Calculations on Sn solute in cubic Os-Al compound OsAl (space group Pm-3m) (rich limits set by the pure elements or spontaneous vacancies, ignoring other compounds) with PBEsol on r2SCAN geometries (remark: the same calculation in r2SCAN missed its lab check; this route is in doubt) yield an activation energy for Os-vacancy-mediated diffusion at equilibrium under Os-rich conditions, referenced to the most stable site of 4.48 eV, an equilibrium activation energy Q for diffusion via Al vacancies in the Os-rich limit, measured from its lowest-energy site of 5.93 eV, an equilibrium activation energy Q for diffusion via Os vacancies in the Al-rich limit, measured from its lowest-energy site of 3.64 eV and an activation energy for Al-vacancy-mediated diffusion at equilibrium under Al-rich conditions, referenced to the most stable site of 7.91 eV.